First-principles data

Compound; Space group; Case; Theory; Remark; Surface energy [J m⁻²]
Ca3Ni2Sn4(010); C2/m, no. 12; 6.8 Å film; MACE-MPA-0 (machine-learned potential); doubtful: the cell's symmetry or starting geometry may have kept it from a lower structure; 0.75
Ti6MoCo5(010); Cmmm, no. 65; 18.8 Å film; EAM (force field); -; 1.62
YPd3Au4(100); Immm, no. 71; 7.9 Å film; PET-OMat-S (machine-learned potential); -; 1.17
NaLi2Sb; Fm-3m; (110) surface, 21.5 Å film; DFT-PBEsol; -; 0.56
Sr3SSe2(11-20); P-3m1, no. 164; 8.7 Å film; DFT-r2SCAN; -; 0.82
SrAu2Ge2(110); P4/nmm, no. 129; 4.4 Å film; DFT-HSE06; doubtful: it includes the strain energy of another functional's geometry; 0.71
Tl2ReCl2Br4(110); C2/m, no. 12; 11.5 Å film; optB86b-vdW; "not the ground state; doubtful: it includes the strain energy of another functional's geometry"; 0.17
LuScO3(100); Pnma, no. 62; 11.3 Å film; HSE12; doubtful: it includes the strain energy of another functional's geometry; 1.44